Calculated properties

Crystal	Functional	Remark	ΔG_ads (harmonic approximation, 200 °C, 10 Pa) [eV]	ΔG_ads (harmonic approximation, 300 °C, 10 Pa) [eV]	ΔG_ads (harmonic approximation, 400 °C, 10 Pa) [eV]
SiH3F* on Si-terminated HfSi(210) (cell axes b < c < a)	rev-vdW-DF2	this method missed its lab check on binding energies	-0.16	0.09	0.34